Simulation summary

Q: What does an optimally tuned hybrid (PBE-based, with a spin-orbit correction) give for ordered Mg0.5Cd0.5Se (P-4m2)?
A: The calculated E_g^dir − E_g (optimally tuned hybrid) is 0.00 eV.

Q: What does an optimally tuned hybrid (PBE-based, with a spin-orbit correction) give for spinel cadmium aluminate?
A: The calculated E_g^dir − E_g (optimally tuned hybrid) is 0.00 eV.

Task: estimate the an optimally tuned hybrid (PBE-based, with a spin-orbit correction) result for chalcopyrite magnesium germanium phosphide.
Answer: calculated E_g^dir − E_g (optimally tuned hybrid) 0.00 eV

Task: estimate the an optimally tuned hybrid (PBE-based, with a spin-orbit correction) result for monoclinic zinc orthoborate.
Answer: calculated E_g^dir − E_g (optimally tuned hybrid) 0.19 eV